{"compound": "Mg8PdSn2", "space_group": "Immm", "method": "DFT-r2SCAN", "mean Bader charge (Mg) [e]": 1.40, "mean Bader charge (Pd) [e]": -4.95, "mean Bader charge (Sn) [e]": -3.12}